Calculated properties

formula & case & method & remark & result \\
\hline
nitrogen substituting for oxygen in amorphous indium gallium oxide with In:Ga = 1:1 & O site, first coordination shell in the undefected structure: 3 In at 2.05, 2.06, 2.09 Å & HISS & a learned potential made the glass; not checked against measurements, and a related check on crystals missed; a single hole may be bound too weakly; one site in one model & effective electron–electron correlation energy U 0.36 eV \\
isolated neutral Si–Ga diatomic system & lowest of the calculated electronic states & scalar-relativistic r²SCAN & - & relative energy E_rel of the second-lowest vs. the lowest electronic configuration found at 1.1 Å 0.37 eV; relative energy E_rel of the second-lowest vs. the lowest electronic configuration found at 1.2 Å 0.72 eV; relative energy E_rel of the second-lowest vs. the lowest electronic configuration found at 1.6 Å 0.96 eV; relative energy E_rel of the second-lowest vs. the lowest electronic configuration found at 1.8 Å 0.14 eV; relative energy E_rel of the second-lowest vs. the lowest electronic configuration found at 2 Å 0.45 eV; relative energy E_rel of the second-lowest vs. the lowest electronic configuration found at 2.2 Å 0.89 eV \\
gaseous Co(O)H & name: hydridooxocobalt & ωB97X-D3(BJ) & - & charge on the Co atom from Hirshfeld population analysis (HPA) 0.49 e; charge on the O atom from Hirshfeld population analysis (HPA) -0.31 e; charge on the H atom from Hirshfeld population analysis (HPA) -0.18 e; Hirshfeld spin population ρ_spin(Co) 3.00; Hirshfeld spin population ρ_spin(O) 1.01; Hirshfeld spin population ρ_spin(H) -0.01 \\
polar dissociation of Ge₂H₆(g) to GeH₃⁺ + GeH₃⁻ by electron collision & - & ωB97M-V//ωB97X-D3(BJ) & not checked against measurements & thermochemical threshold at 0 K 9.17 eV \\